First-principles data

Compound & Case & Method & Remark & Solution energy (from the free gas, negative if bound) [eV] & Zero-point correction to the solution energy [eV] \\
\hline
amorphous SiCN:H dielectric whose H atomic fraction is 21% (represented by Si$_{46}$N$_{32}$C$_{26}$H$_{28}$) & one HCl molecule, at one cell's lowest site, centred 2.33 Å from the nearest atom of the undisturbed glass, closest contact H to H 1.31 Å & r2SCAN+rVV10 & not checked against measurements; the glass is a bond-switching model; for the intact gas, which may also react with the glass & -0.25 & 0.04 \\